DFT results

Within r2SCAN, HoRu2Si2 (space group I4/mmm) is found to have a formation energy per atom of -0.98 eV/atom.
monoclinic GePN3 (space group P21) was studied in r2SCAN, where its formation energy per atom equals -0.28 eV/atom.